First-principles data

optB88-vdW//rev-vdW-DF2 predicts that the reaction Hf(CpH)(NH2)Cl2* → Hf(CpH)(NH2)Cl* + Cl* on Hf/N-terminated HfN(100) (remark: this method puts whole depositions too far uphill) has a reaction energy relative to isolated adsorbed species, without coadsorbate interactions of 0.06 eV. RPBE//r²SCAN+rVV10 predicts that the reaction O-H* + Co(MeCp)2 → O-Co(MeCp)* + MeCpH (first ligand exchange) on α-cristobalite SiO$_2$(101) with single silanols (one OH per surface Si) at 4.9 per nm² (surface supercell of 1.63 nm²) (remark: not checked against measurements; its electronic state is in doubt) has a net reaction energy including product desorption, from separated reactants to separated products of 1.13 eV, a reaction energy ΔE, separated reactants → separated products, at the most favorable site found of 1.09 eV and an energy required to desorb the gaseous product of -0.35 eV. r²SCAN on r²SCAN+rVV10 geometries gives the reaction Nb-O + HBr → Nb-Br + H-O of one molecule with one Nb-O bond in amorphous Nb2O5 (at one 2.15 Å bond picked for a low product, with the attacked Nb bonded to 6 O, and the leaving O to 3 Nb at angles of 100° and 103° to the bond) (remark: the same calculation in r2SCAN+rVV10 missed its lab check on reaction energies; a learned potential made the glass; other bonds change too; the search is unsure in glasses with a metal; the molecule splits at another bond first; the attacked bond doesn't fully break) a Δ$_r$E relative to the infinitely separated molecule and glass, negative if exoergic of -0.36 eV. r²SCAN+rVV10//rev-vdW-DF2 predicts that the reaction Al(CH3)3* → Al(CH3)2* + CH3* on Al-terminated RuAl(100) precovered with 2.5 Me-amd per nm² (1.61 nm² cell, Me-amd: N,N'-dimethylacetamidinate) (remark: this method puts whole depositions too far uphill) has a reaction energy relative to isolated adsorbed species, without coadsorbate interactions of 0.21 eV. optB88-vdW//rev-vdW-DF2 predicts that the decomposition of Si$_2$H$_6$* to SiH$_3$SiH$_2$* + H* over silicon-terminated tetragonal WSi$_2$(112) with preadsorbed chlorine (8.0 atoms/nm²) (A = 1.24 nm²) (remark: not checked against measurements; the surface itself rearranges; the layer rearranges into a lower form than its reference; the layer rearranges into a higher form than its reference, and a lower one may exist; the layer has a lower arrangement that the search missed; may include a further rebuilding of the surface) has a reaction energy relative to isolated adsorbed species, without coadsorbate interactions of 0.62 eV. optB88-vdW//rev-vdW-DF2 predicts that the reaction ZrBr2* → ZrBr* + Br* on Al-terminated D023-ZrAl3(110) (remark: this method puts whole depositions too far uphill) has a reaction energy relative to isolated adsorbed species, without coadsorbate interactions of 0.09 eV. HSE06-D3(BJ)//r²SCAN+rVV10 predicts that the ligand transfer F* + SiH4 → H* + SiH3F, which hands H to a top Hf atom (originally bonded to 5 F and 3 O) on HfO$_2$($\bar{1}$11) (monoclinic, fluorinated surface, 18.3 F/nm²) (cell area 1.31 nm²) (remark: not checked against measurements; the product has a lower form; the starting site has a lower form; the surface is metastable, as it has a lower form) has a reaction energy ΔE = E(separated products) − E(separated reactants) of 1.00 eV and an E$_{des}$(product) of 0.34 eV. r²SCAN+rVV10 gives the reaction Si-Si + H2 → Si-H + H-Si of one molecule with one Si-Si bond in amorphous SiOₓ with x = 1.5 (modelled as Si44O66) (at one 2.36 Å bond picked for a low transition state and for a low product, with the attacked Si bonded to 2 O and 2 Si, and the leaving Si to 2 O and 2 Si at angles of 100°, 101° and 108° to the bond) (remark: this method missed its lab check on reaction energies; the glass is a bond-switching model) a Δ$_r$E relative to the infinitely separated molecule and glass, negative if exoergic of -0.79 eV.